Computed values

## SnGaKS4 (space group I-4)
r2SCAN+D3(BJ) results
softest optical mode frequency at q = 0 (negative if unstable): 73.40 cm-1
average ε∞: 4.484
long-wavelength index of refraction (isotropic average): 2.118
birefringence Δn (ne − no): -0.066

## HP-Bi2O3, -0.8% (0001) biaxial strain
r²SCAN results
energy relative to the unstrained structure: 0.770 meV per atom
mean in-plane stress (negative in compression): -0.982 GPa